Calculated properties

- hydroxylated wurtzite ZnO(0001), with 5.6 bridging OH per nm², reaction HfCl4 → HfCl3* + Cl* at a full inhibitor layer of (dimethylamino)trimethylsilane (bound by SiMe3(NMe2) + H* → SiC3H9* + C2H7N; 2.8 per nm²), 1.44 nm² cell, gas at 10 Pa: transition-state theory on ωB97M-V//r2SCAN+rVV10 (remark: not checked against measurements; a product has no bond to the surface, and might desorb; a surface atom is drawn up, over an unknown barrier; the polar slab has an unscreened field; the product can fall back, so it assumes a further step that takes 1 s; with estimated vibrations) base-10 logarithm of the per-site net rate in s⁻¹ at 150 °C, assuming no competing reactions -8.2, base-10 logarithm of the per-site net rate in s⁻¹ at 250 °C, assuming no competing reactions -7.2, base-10 logarithm of the per-site net rate in s⁻¹ at 350 °C, assuming no competing reactions -7.9
- amorphous HfO$_2$ with 6.7×10¹⁴ OH/cm², reaction HfCl4 → HfCl3* + Cl* at a full inhibitor layer of benzotriazole (bound by benzotriazole + OH* → C6H4N3* + H2O; 4.2 per nm²), less one molecule per cell,, 10 Pa gas pressure, 1.19 nm² cell: transition-state theory on optB88-vdW//r2SCAN+rVV10 (remark: not checked against measurements; from a constrained structure, not a true saddle; one patch of a glass that a learned potential made; the top may be a constrained point on the way into the layer; with estimated vibrations) E$_a$(from adsorbed state, 250 °C) in the Arrhenius rate law 0.86 eV, lg(k/s⁻¹) for the reaction starting from the adsorbed state, 250 °C 6.1, log10 of the forward turnover frequency in s⁻¹ at 250 °C, neglecting the reverse reaction 2.3
- AlN(0001) with 0.75 ML NH$_2$ and 0.25 ML NH$_3$ on the surface Al atoms, after the reaction N-H* + MoOF$_4$ → N-MoOF$_3$* + HF, reaction MoOF3* + H2 → MoHOF2* + HF, surface cell area 1.00 nm²: r2SCAN+rVV10 (remark: the polar slab has an unscreened field; the precursor's own reaction is doubtful; the reference surface relaxed to a lower form) net Bader charge of the reacting Mo atom at the TS 2.60 e, net Bader charge of the reacting F atom at the TS -0.75 e
- amorphous Ta2O5 with 4.7 OH per nm², reaction O-H* + Ru(cymene)(chd) → O-Ru(cymene)(chd·H)* (Ru(cymene)(chd) = (1,3-cyclohexadiene)(p-cymene)ruthenium), 1.27 nm² cell: rev-vdW-DF2//r2SCAN+rVV10 (remark: not checked against measurements; one patch of a glass that a learned potential made; other bonds change too; the slab has a lower form) ΔE, separated reactants → adsorbed products -0.86 eV